First-principles data

amorphous In-Ga-Zn oxide (In:Ga:Zn = 2:1:3), O atom (neighbours Zn at 2.01 Å (which has 4 O), Zn at 2.04 Å (5 O), In at 2.12 Å (5 O), In at 2.15 Å (5 O); 2.12 Å from the defect) at an O vacancy (charge +2; the missing O was bonded to 1 In, 1 Ga and 2 Zn; nearest metals Zn at 1.8 Å, In at 2.1 Å, Zn at 2.5 Å, Ga at 2.7 Å and Zn at 3.1 Å), 1 eV broadening, energy scale calibrated to ZnO's measured peak; r2SCAN with half a core hole (remark: such values missed their lab check; a learned potential made the glass; includes a lasting rearrangement of the glass); position of the 5th of 5 absorption peaks at the O K edge: 545.4 eV